{"compound": "Ca₃Al₃N₅", "space_group": "P1̄", "method": "r2SCAN", "elongation of the equilibrium crystal habit": 1.3, "ECS flatness": 1.12, "area fraction of the dominant facet family in the Wulff shape [%]": 19, "mean surface energy of the equilibrium morphology [J/m²]": 1.44, "E_f of a 5 nm nanoparticle [eV/atom]": -1.243, "particle sphericity from the Wulff construction": 0.92}
{"compound": "CaNiSi₂O₆ clinopyroxene", "method": "r2SCAN+U", "elongation of the equilibrium crystal habit": 1.099, "ECS flatness": 1.21, "area fraction of the dominant facet family in the Wulff shape [%]": 37, "mean surface energy of the equilibrium morphology [J/m²]": 1.14, "E_f of a 5 nm nanoparticle [eV/atom]": -2.780, "particle sphericity from the Wulff construction": 0.91}
{"compound": "Pu₆TaO₁₂", "space_group": "R3̄", "method": "r2SCAN", "elongation of the equilibrium crystal habit": 1, "ECS flatness": 1.06, "area fraction of the dominant facet family in the Wulff shape [%]": 68, "mean surface energy of the equilibrium morphology [J/m²]": 0.853, "E_f of a 5 nm nanoparticle [eV/atom]": -3.370, "particle sphericity from the Wulff construction": 0.86}
{"compound": "CaB2O4", "space_group": "Pbcn", "method": "r2SCAN", "elongation of the equilibrium crystal habit": 1.126, "ECS flatness": 1.72, "area fraction of the dominant facet family in the Wulff shape [%]": 37, "mean surface energy of the equilibrium morphology [J/m²]": 0.66, "E_f of a 5 nm nanoparticle [eV/atom]": -2.848, "particle sphericity from the Wulff construction": 0.83}
{"compound": "La₃Ge₅", "space_group": "Fdd2", "method": "r2SCAN", "elongation of the equilibrium crystal habit": 1.01, "ECS flatness": 1.113, "area fraction of the dominant facet family in the Wulff shape [%]": 32, "mean surface energy of the equilibrium morphology [J/m²]": 0.81, "E_f of a 5 nm nanoparticle [eV/atom]": -0.695, "particle sphericity from the Wulff construction": 0.95}
{"compound": "Ba2Ca2P3", "space_group": "C2/m", "method": "r2SCAN+rVV10", "elongation of the equilibrium crystal habit": 1.09, "ECS flatness": 1.045, "area fraction of the dominant facet family in the Wulff shape [%]": 39, "mean surface energy of the equilibrium morphology [J/m²]": 0.64, "E_f of a 5 nm nanoparticle [eV/atom]": -1.125, "particle sphericity from the Wulff construction": 0.87}
{"compound": "Mn23B6", "space_group": "Fm-3m", "method": "r2SCAN", "elongation of the equilibrium crystal habit": 1, "ECS flatness": 1, "mean surface energy of the equilibrium morphology [J/m²]": 2.07, "E_f of a 5 nm nanoparticle [eV/atom]": 0.029, "particle sphericity from the Wulff construction": 0.96, "contribution of {100} to the surface area of the equilibrium crystal shape (ECS) [%]": 0.0}
{"compound": "hexagonal perovskite Ba₅Nb₄O₁₅", "method": "r2SCAN", "elongation of the equilibrium crystal habit": 1, "ECS flatness": 1.29, "mean surface energy of the equilibrium morphology [J/m²]": 0.86, "E_f of a 5 nm nanoparticle [eV/atom]": -3.112, "particle sphericity from the Wulff construction": 0.94}
{"compound": "CsMo₆Te₇", "space_group": "R3̄", "method": "r2SCAN+rVV10", "elongation of the equilibrium crystal habit": 1.72, "ECS flatness": 1, "area fraction of the dominant facet family in the Wulff shape [%]": 73, "mean surface energy of the equilibrium morphology [J/m²]": 0.34, "E_f of a 5 nm nanoparticle [eV/atom]": -0.371, "particle sphericity from the Wulff construction": 0.86}
{"compound": "CdBiAs", "space_group": "C2/m", "method": "r2SCAN+rVV10", "elongation of the equilibrium crystal habit": 1.07, "ECS flatness": 1.046, "area fraction of the dominant facet family in the Wulff shape [%]": 30, "mean surface energy of the equilibrium morphology [J/m²]": 0.49, "E_f of a 5 nm nanoparticle [eV/atom]": 0.150, "particle sphericity from the Wulff construction": 0.92}
{"compound": "ThGeO4", "space_group": "I41/amd", "method": "r2SCAN", "elongation of the equilibrium crystal habit": 1.56, "ECS flatness": 1, "area fraction of the dominant facet family in the Wulff shape [%]": 58, "mean surface energy of the equilibrium morphology [J/m²]": 1.035, "E_f of a 5 nm nanoparticle [eV/atom]": -2.877, "particle sphericity from the Wulff construction": 0.86}
{"compound": "TaMn", "space_group": "Pm3̄m", "method": "r2SCAN", "elongation of the equilibrium crystal habit": 1, "ECS flatness": 1, "area fraction of the dominant facet family in the Wulff shape [%]": 54, "mean surface energy of the equilibrium morphology [J/m²]": 3.465, "E_f of a 5 nm nanoparticle [eV/atom]": 0.248, "particle sphericity from the Wulff construction": 0.97}
{"compound": "Mg₆HfS₈", "space_group": "Fm3̄m", "method": "r2SCAN", "elongation of the equilibrium crystal habit": 1, "ECS flatness": 1, "area fraction of the dominant facet family in the Wulff shape [%]": 100, "mean surface energy of the equilibrium morphology [J/m²]": 0.522, "E_f of a 5 nm nanoparticle [eV/atom]": -1.607}
{"compound": "Nb₃SiC", "space_group": "Cmcm", "method": "r2SCAN", "elongation of the equilibrium crystal habit": 1.27, "ECS flatness": 1.01, "area fraction of the dominant facet family in the Wulff shape [%]": 58, "mean surface energy of the equilibrium morphology [J/m²]": 2.274, "E_f of a 5 nm nanoparticle [eV/atom]": -0.434, "particle sphericity from the Wulff construction": 0.89}
{"compound": "Sc₆Te₃Se₂", "space_group": "C2/m", "method": "r2SCAN", "elongation of the equilibrium crystal habit": 1.01, "ECS flatness": 1.01, "area fraction of the dominant facet family in the Wulff shape [%]": 65, "mean surface energy of the equilibrium morphology [J/m²]": 0.481, "E_f of a 5 nm nanoparticle [eV/atom]": -1.184, "particle sphericity from the Wulff construction": 0.81}
{"compound": "TiNbN2", "space_group": "P4/mmm", "method": "r2SCAN", "elongation of the equilibrium crystal habit": 1.1, "ECS flatness": 1, "area fraction of the dominant facet family in the Wulff shape [%]": 68.8, "mean surface energy of the equilibrium morphology [J/m²]": 1.35, "E_f of a 5 nm nanoparticle [eV/atom]": -1.394, "particle sphericity from the Wulff construction": 0.81}